Calculated properties

- NiCo2Te4 (space group Fd-3m): DFT (PBE) average volume per atom 22.0 Å³ per atom
- Cd<sub>3</sub>Hg<sub>3</sub>S<sub>5</sub>Te (space group P3m1): PET-OMat-S (machine-learned potential) average volume per atom 28.1 Å³ per atom
- MgTiS3 (space group P1): DFT (PBEsol) average volume per atom 19.3 Å³ per atom
- L12 Cu3Ag (space group Pm-3m), +2% biaxial strain in the (001) plane: DFT (PBEsol) average volume per atom 12.9 Å³ per atom